Calculated properties

δ′-NbN [P6$_3$/mmc, no. 194] (-0.5% equibiaxial strain in (11-20)) was studied in PBEsol, where its density of states within about 0.2 eV of the Fermi level equals 0.205 states/eV per atom, its mean Fermi velocity equals 4.815 10⁵ m/s, its energy relative to the unstrained cell equals 1.156 meV/atom and its mean in-plane stress, positive in tension equals -3.508 GPa.
Within rSCAN, ZrRhNiCu [Pmmm, no. 47] (+3% strain applied along the [001] axis) is found to have a density of states within about 0.2 eV of the Fermi level of 0.217 states/eV per atom and a mean Fermi velocity of 3.759 10⁵ m/s.
Within LDA, Sc$_2$GaC [R3m, no. 160] is found to have a density of states within about 0.2 eV of the Fermi level of 0.576 states/eV per atom and a mean Fermi velocity of 2.996 10⁵ m/s.
Within PBEsol, Ag$_6$Al [C2/m, no. 12] is found to have a density of states within about 0.2 eV of the Fermi level of 0.282 states/eV per atom, a shear modulus (Hill average) of 33.38 GPa, a Young's modulus (Hill average) of 91.59 GPa, a Poisson's ratio (Hill average) of 0.372, a longitudinal speed of sound in a polycrystal of 4.099 km/s and a transverse speed of sound in a polycrystal of 1.851 km/s.
Within TPSS, TiAs [P-6m2, no. 187] (-3% equibiaxial strain in (0001)) is found to have a density of states within about 0.2 eV of the Fermi level of 0.776 states/eV per atom, a mean Fermi velocity of 2.600 10⁵ m/s, a spin polarisation near the Fermi level of -28.29 %, a largest spin moment on one atom of 0.511 μB, an energy relative to the unstrained cell of 18.18 meV/atom and a mean in-plane stress, positive in tension of -5.129 GPa.
Ta$_2$Nb$_2$CN [P3m1, no. 156] was studied in optB86b-vdW, where its density of states within about 0.2 eV of the Fermi level equals 0.393 states/eV per atom.
Within HISS, Y$_3$InO [Pm-3m, no. 221] (at the lattice parameters of Y$_3$AlO) is found to have a density of states within about 0.2 eV of the Fermi level of 0.505 states/eV per atom.
InAl$_3$N$_3$As [P3m1, no. 156] was studied in HSE06, where its density of states within about 0.2 eV of the Fermi level equals 0.070 states/eV per atom.